DFT results

Ni3Sb4O6F6 [I-43m] was studied in r2SCAN meta-GGA, where its magnetic moment per atom equals 0.1 Bohr magnetons per atom.

Within vdW-DF, a two-dimensional crystal of MnCdCl4 (on the lattice of MgCdCl4) is found to have a magnetic moment per atom of 0.8 Bohr magnetons per atom.